DFT results

With r²SCAN+rVV10, we obtain for CeY3Rh4P4 (space group C2) (+2% biaxial strain in the (001) plane, other dimensions held) (remark: doubtful: the average over energy may be far from the value at the Fermi level itself, and can even change the other way) a density of states within about 0.4 eV of the Fermi energy of 0.914 states/eV per atom.

With DFT (PBEsol), we obtain for tetragonal V2MoSi2 (space group P4/mbm, #127) a bulk modulus B of 214 GPa.